r2SCAN ΔSCF gives the nearest metal to an H on metal at an O vacancy holding one H (charge -1; with two electrons trapped on metals) in amorphous ternary oxide containing indium and zinc in a mole ratio of 1 to 3 (remark: not checked against measurements; a learned potential made the glass; without the cell's charged background, about 0.2 eV higher per unit of positive charge; most sites may ionize in a larger cell; some sites include a lasting rearrangement of the glass; most sites are probably less stable than at charge +1) a Zn 2p BE shift vs. the defect-free film's Zn mean (average of 8 Zn sites) of 0.11 eV, a lower end of the range of Zn 2p binding-energy shifts ΔEb at 8 Zn sites (zero at the Zn mean of the film without defects) of -0.25 eV and a Zn 2p core-level binding energy shift relative to the Zn average in the defect-free film (maximum over 8 sites where the atom is Zn) of 0.62 eV.
HSE06 ΔSCF on r2SCAN geometries gives a Zn atom (neighbours O at 1.88, 1.91, 1.98 and 2.06 Å; nearest metal In at 2.92 Å; 2.21 Å from the defect) at interstitial H (charge +1; as a hydroxyl; nearest metals Zn at 2.2 Å, In at 2.5 Å, In at 2.6 Å, Ga at 2.6 Å and In at 2.7 Å) in amorphous InGaZnO4 (remark: not checked against measurements; a learned potential made the glass; without the cell's charged background, about 0.2 eV higher per unit of positive charge) a ΔEB(Zn 2p) with respect to the pristine-film Zn average of 0.52 eV.
HSE06 ΔSCF on r2SCAN geometries predicts that a Zn atom (neighbours O at 1.88, 1.93, 2.01 and 2.03 Å; nearest metal Zn at 3.03 Å; 2.42 Å from the defect) at interstitial H (charge +1; as a hydroxyl; nearest metals Ga at 2.4 Å, Zn at 2.4 Å, Zn at 2.6 Å, Ga at 3.2 Å and Zn at 3.4 Å) in amorphous phase of In-Ga-Zn-O with 1:3:6 cation stoichiometry (remark: not checked against measurements; a learned potential made the glass; without the cell's charged background, about 0.2 eV higher per unit of positive charge) has a ΔEB(Zn 2p) with respect to the pristine-film Zn average of 0.20 eV.
r2SCAN ΔSCF gives a Zn atom (neighbours O at 1.94, 1.97 and 1.99 Å; H at 1.70 Å; nearest metal In at 2.97 Å; 1.7 Å from the defect) at an O vacancy holding one H (charge +1; as H on metal; the missing O was bonded to 1 In, 1 Ga and 2 Zn; nearest metals Zn at 1.8 Å, Zn at 2.1 Å, In at 2.5 Å, Ga at 2.9 Å and Zn at 3.4 Å) in amorphous In-Ga-Zn oxide (In:Ga:Zn = 4:2:3) (remark: not checked against measurements; a learned potential made the glass; without the cell's charged background, about 0.2 eV higher per unit of positive charge) a ΔEB(Zn 2p) with respect to the pristine-film Zn average of 0.29 eV.
r2SCAN ΔSCF gives a Zn atom (neighbours O at 1.98, 1.99 and 2.01 Å; H at 1.67 Å; nearest metal Zn at 2.73 Å; 1.67 Å from the defect) at an O vacancy holding one H (charge +1; as H on metal; the missing O was bonded to 1 In, 1 Ga and 2 Zn; nearest metals Zn at 1.9 Å, Zn at 1.9 Å, In at 2.3 Å, Ga at 2.9 Å and Ga at 3.6 Å) in amorphous In-Ga-Zn oxide (In:Ga:Zn = 1:1:2) (remark: not checked against measurements; a learned potential made the glass; without the cell's charged background, about 0.2 eV higher per unit of positive charge) a ΔEB(Zn 2p) with respect to the pristine-film Zn average of 0.42 eV.
r2SCAN ΔSCF predicts that a Zn atom (neighbours O at 1.92, 1.96 and 1.99 Å; H at 1.69 Å; nearest metal Ga at 2.91 Å; 1.69 Å from the defect) at an O vacancy holding one H (charge -1; as H on metal; the missing O was bonded to 1 Ga and 3 Zn; nearest metals Zn at 1.7 Å, Zn at 1.8 Å, Zn at 2.3 Å, Ga at 2.8 Å and In at 3.5 Å) in amorphous In-Ga-Zn oxide (In:Ga:Zn = 1:2:1) (remark: not checked against measurements; a learned potential made the glass; metals trap two of the electrons, and in HSE06 such forms are almost never as stable as charge +1; without the cell's charged background, about 0.2 eV higher per unit of positive charge) has a ΔEB(Zn 2p) with respect to the pristine-film Zn average of 0.27 eV.
HSE06 ΔSCF on r2SCAN geometries gives a Zn atom (neighbours O at 1.96, 1.99 and 2.02 Å; H at 1.70 Å; nearest metal Zn at 2.80 Å; 1.7 Å from the defect) at interstitial H (charge -1; as H on metal; nearest metals Zn at 1.7 Å, Zn at 1.8 Å, Zn at 2.6 Å, Zn at 3.3 Å and Zn at 3.3 Å) in amorphous Ga-Zn oxide (Ga:Zn = 1:5) (remark: not checked against measurements; a learned potential made the glass; usually not the lowest form at this charge; without the cell's charged background, about 0.2 eV higher per unit of positive charge) a ΔEB(Zn 2p) with respect to the pristine-film Zn average of 0.07 eV.
HSE06 ΔSCF on r2SCAN geometries predicts that Pb on Zn's site in wurtzite ZnO (P63mc) (charge +2, atom: Zn with 4 O at 1.93 to 2.07 Å, 3.3 Å from the defect) (remark: such values missed their lab check, which had only other elements) has a binding-energy shift of the Zn 2p photoemission peak from its position in the defect-free material of 1.02 eV.
HSE06 ΔSCF on r2SCAN geometries gives a Zn atom (with a share of the trapped electrons; neighbours O at 1.96, 1.99 and 2.04 Å; nearest metal Zn at 2.48 Å; 2.11 Å from the defect) at an O vacancy holding one H (charge -1; as H on metal; the missing O was bonded to 1 In, 1 Ga and 2 Zn; nearest metals Zn at 1.6 Å, In at 1.6 Å, Zn at 2.1 Å, Zn at 2.4 Å and Ga at 2.9 Å) in amorphous phase of In-Ga-Zn-O with 1:1:4 cation stoichiometry (remark: not checked against measurements; a learned potential made the glass; it may ionize in a larger cell; metals trap two of the electrons, and in HSE06 such forms are almost never as stable as charge +1; without the cell's charged background, about 0.2 eV higher per unit of positive charge) a ΔEB(Zn 2p) with respect to the pristine-film Zn average of -0.06 eV.
LAK ΔSCF on r2SCAN geometries predicts that a Zn atom (neighbours O at 1.92, 1.93, 1.93 and 1.99 Å; nearest metal Zn at 3.12 Å; 2.47 Å from the defect) at interstitial H (charge +1; as a hydroxyl; nearest metals Zn at 2.5 Å, Zn at 2.5 Å, Zn at 2.5 Å, Zn at 2.6 Å and Zn at 2.7 Å) in amorphous ternary oxide containing indium and zinc in a mole ratio of 1 to 5 (remark: not checked against measurements; a learned potential made the glass; without the cell's charged background, about 0.2 eV higher per unit of positive charge) has a ΔEB(Zn 2p) with respect to the pristine-film Zn average of -0.08 eV.
HSE06 ΔSCF on r2SCAN geometries gives a Zn atom (neighbours O at 1.97, 2.01 and 2.03 Å; H at 1.61 Å; nearest metal Ga at 3.05 Å; 1.61 Å from the defect) at an O vacancy holding two H (charge +2; as one H on metal and a hydroxyl; the missing O was bonded to 2 In, 1 Ga and 1 Zn; nearest metals Zn at 1.9 Å, In at 2.2 Å, Ga at 2.4 Å, In at 2.6 Å and Zn at 3.2 Å) in amorphous phase of In-Ga-Zn-O with 2:1:2 cation stoichiometry (remark: not checked against measurements; a learned potential made the glass; without the cell's charged background, about 0.2 eV higher per unit of positive charge) a ΔEB(Zn 2p) with respect to the pristine-film Zn average of 0.47 eV.
LAK ΔSCF on r2SCAN geometries predicts that a Zn atom (with a share of the trapped electrons; neighbours O at 1.93, 2.00 and 2.07 Å; nearest metal Ga at 2.33 Å; 2.52 Å from the defect) at interstitial H (charge -1; as a hydroxyl; nearest metals Ga at 2.5 Å, Zn at 2.5 Å, Ga at 2.6 Å, In at 3.0 Å and Zn at 3.4 Å) in amorphous phase of In-Ga-Zn-O with 1:3:2 cation stoichiometry (remark: not checked against measurements; a learned potential made the glass; metals trap two of the electrons, and in HSE06 such forms are almost never as stable as charge +1; without the cell's charged background, about 0.2 eV higher per unit of positive charge) has a ΔEB(Zn 2p) with respect to the pristine-film Zn average of -0.47 eV.
HSE06 ΔSCF on r2SCAN geometries predicts that a Zn atom (neighbours O at 1.97, 1.98 and 2.06 Å; H at 1.65 Å; nearest metal Ga at 2.93 Å; 1.65 Å from the defect) at interstitial H (charge -1; as H on metal; nearest metals Zn at 1.7 Å, Zn at 1.9 Å, Ga at 2.4 Å, Ga at 3.2 Å and Zn at 3.3 Å) in amorphous ternary oxide containing gallium and zinc in a mole ratio of 1 to 1 (remark: not checked against measurements; a learned potential made the glass; usually not the lowest form at this charge; without the cell's charged background, about 0.2 eV higher per unit of positive charge) has a ΔEB(Zn 2p) with respect to the pristine-film Zn average of 0.06 eV.
PBEsol ΔSCF on HSE06 geometries gives a Zn atom (bonded to 3 O at 1.86 to 1.91 Å; 0.9 Å into the amorphous InGaZnO4 from the interface) in a stack of amorphous InGaZnO4 with an amorphous SiO2 overlayer (model #2) (remark: atoms' shifts narrowly missed their lab check; one small model of the interface) a Zn 2p CLS vs. mean BE inside a-InGaZnO4 of 1.22 eV, an initial-state Zn 2p CLS (vs. a-InGaZnO4 interior average) of 1.04 eV and a final-state term of ΔEB(Zn 2p) relative to the mean line inside the a-InGaZnO4 of 0.18 eV.